First-principles data

Within rev-vdW-DF2, W(100) with one top-layer W atom replaced by Nb is found to have a height of the niobium atom over the uppermost atoms of the pristine surface of 0.13 Å, an off-site displacement of Nb of 0.13 Å, a distance between Nb and the closest W atom of 2.59 Å, a Nb Bader charge of 0.52 e and a maximum atomic displacement d_max in the host of 0.06 Å.